{"formula": "Bi5Pt2O12", "sg": "C2/m", "xc": "r2SCAN", "shear modulus [GPa]": 42, "Young modulus [GPa]": 113}
{"formula": "Sb₂Se₂S", "sg": "R3̄m", "case": "Cl atom occupying a Se lattice site (Cl_Se)", "xc": "a hydrogen-like model (on r2SCAN+rVV10's band mass)", "remark": "a hydrogen-like estimate", "donor transition level below the conduction band minimum [eV]": 0.00, "trap depth of the deepest defect level, relative to the nearest band edge [eV]": 0.00}
{"formula": "orthorhombic La₂TiO₅", "xc": "HSE06", "total (electronic + ionic) dielectric constant": 26}
{"formula": "Ti8Si", "sg": "I4/mmm", "case": "(301) surface", "xc": "r2SCAN", "work function φ [eV]": 4.5}
{"formula": "CdHfO3", "sg": "R-3", "xc": "r2SCAN", "enthalpy of formation [eV per atom]": -2.8}
{"formula": "HfTi₃N", "sg": "C2/m", "case": "(010) face", "xc": "r2SCAN", "surface energy σ [J/m²]": 1.9}
{"formula": "BiTeSe₃", "sg": "P1", "xc": "r2SCAN+rVV10", "bulk modulus [GPa]": 21}
{"formula": "Mg₃InGaO₆", "sg": "R3m", "xc": "r2SCAN", "calculated density [g/cm³]": 4.55, "decomposition energy ΔEd (compound minus competing phases) [meV/atom]": 52, "cohesion energy [eV per atom]": 4.97}